Simulation summary

formula	symmetry	case	functional	remark	ionization potential [eV]
high-temperature clinoenstatite (MgSiO<sub>3</sub>)	No. 15	(001) surface, 4.9 Å thick film	GGA-PBEsol	-	5.8
(001) wolframite-type NiWO<sub>4</sub> surface	-	4.9 Å thick film	HSE	-	8.2
Li<sub>3</sub>LaBi<sub>2</sub>	-	(10-10) slab, around 12 angstroms thick, outermost lithium swapped out for silver	HSE	doubtful: the step to a band edge, which was taken from another method's bands, may not hold here	4.6
(001) α-NaVO<sub>3</sub> surface	-	8.4 Å thick film	GGA-PBE	-	6.6
(11-20) Zn<sub>4</sub>SSe<sub>2</sub>Te surface	No. 156	8.2 Å thick film	GGA-PBE	-	5.6
TlGeF<sub>3</sub>	No. 11	two-dimensional (2D) nanosheet, 2 layers thick	HSE06@PBE	-	6.6
(0001) InGaO<sub>3</sub> surface	No. 148	18.8 Å thick film	PBE+D3	-	6.3
(010) AgBiS surface	No. 62	4.4 Å thick film	GGA-PBE	-	5.0
(010) In<sub>2</sub>AlP<sub>3</sub> surface	No. 9	3.5 Å thick film	HSE06@PBE	-	6.0
(101) ordered Ba<sub>0.5</sub>Sr<sub>0.5</sub>Cl<sub>2</sub> surface	No. 123	16.3 Å thick film	GGA-PBEsol	-	7.1
Ga2AlP2Sb	P3m1	(11-20) surface, 4.1 Å film	PW91	-	5.3
(110) Ca<sub>3</sub>BN<sub>3</sub> surface	No. 123	12.6 Å thick film	DFT-LDA	-	3.1
(11-20) ordered Mg<sub>0.4</sub>Cd<sub>0.6</sub>Te surface	No. 160	4.6 Å thick film	GGA-PBEsol	-	5.6
(010) In<sub>4</sub>AlP<sub>3</sub>Sb<sub>2</sub> surface	No. 160	4.3 Å thick film	r2SCAN+D4	-	5.4
HfTiS4	P2/m	sheet, 1 layer	GGA-PBEsol	-	6.1
(11-20) MgCdZnO<sub>3</sub> surface	No. 156	8.4 Å thick film	vdW-DF-C09	-	5.4
(010) Li<sub>2</sub>Ga<sub>2</sub>Se<sub>3</sub>S surface	No. 8	9.8 Å thick film	PBE+D3	-	5.5
(11-20) KO<sub>3</sub>Br surface	No. 160	8.9 Å thick film	HSEsol	-	7.7
CuInPI	R3m	(11-20) surface, 18.6 Å film	DFT-LDA	-	5.1
(11-20) ordered In<sub>0.5</sub>Ga<sub>0.5</sub>As surface	No. 156	8.3 Å thick film	DFT-LDA	-	5.3
(11-20) AgInGe<sub>2</sub>O<sub>6</sub> surface	No. 148	10.4 Å thick film	PBE+D3(BJ)	-	6.9
MoSeTe	No. 186	two-dimensional (2D) nanosheet, number of layers: 1	PBE+D3(BJ)	doubtful	4.7
(100) ordered Cd<sub>0.5</sub>Zn<sub>0.5</sub>Te surface	No. 31	6.8 Å thick film	BLYP+D3(BJ)	-	5.1
(11-20) SrCdSnH<sub>2</sub> surface	No. 156	11.9 Å thick film	r²SCAN	-	4.3